Calculations on interstitial H next to interstitial H in monoclinic HfO2 (space group P21/c) (net spin 0 μB at charge 0 and 1 μB at charge -1) with HSE06 (remark: one charge is never the lowest (negative U); such energies were too low in their lab check) yield a vertical photoionization energy (electron release from charge -1) of 1.70 eV.